DFT results

According to hybrid DFT (HSE06), Al-site Zn complexed with Al-site Zr (Zn<sub>Al</sub>–Zr<sub>Al</sub>) in 2H-aluminium nitride (charge +1, spin 1/2, about Cs symmetry, nucleus: N with 3 Al at 1.90 Å and 1 Zn at 2.18 Å, with the most spin) has a smallest-magnitude principal value of the ¹⁴N hyperfine tensor of -12.5 MHz, a ¹⁴N A-tensor eigenvalue of intermediate magnitude of -12.5 MHz, a largest-magnitude principal value of the ¹⁴N hyperfine tensor of 75.2 MHz and a part of the ¹⁴N hyperfine constant a<sub>iso</sub> due to core-electron spin polarization of -29.1 MHz.
According to hybrid DFT (HSE06), Be on B's site next to Si on B's site in h-BN in P63/mmc (at the measured lattice, charge -1, spin 1/2, about C1 symmetry, nucleus: N with 1 B at 1.40 Å, 1 Be at 1.57 Å and 1 Si at 1.66 Å, 1.66 Å from the atom with the most spin) (remark: this charge is never the stable one) has a smallest-magnitude principal value of the ¹⁴N hyperfine tensor of 6.40 MHz, a ¹⁴N A-tensor eigenvalue of intermediate magnitude of 6.82 MHz, a largest-magnitude principal value of the ¹⁴N hyperfine tensor of 22.7 MHz and a part of the ¹⁴N hyperfine constant a<sub>iso</sub> due to core-electron spin polarization of -5.01 MHz.
According to hybrid DFT (HSE06), Si on N's site next to Si on N's site in beta-Si3N4 in P63/m (charge +1, spin 1/2, on the N site with 3 Si at a mean 1.73 Å and the N site with 3 Si at a mean 1.73 Å, about C3 symmetry, nucleus: N with 3 Si at 1.78 Å, 5.29 Å from the atom with the most spin) (remark: this charge is never the stable one) has a smallest-magnitude principal value of the ¹⁴N hyperfine tensor of 4.76 MHz, a ¹⁴N A-tensor eigenvalue of intermediate magnitude of 4.76 MHz, a largest-magnitude principal value of the ¹⁴N hyperfine tensor of 15.0 MHz and a part of the ¹⁴N hyperfine constant a<sub>iso</sub> due to core-electron spin polarization of -3.32 MHz.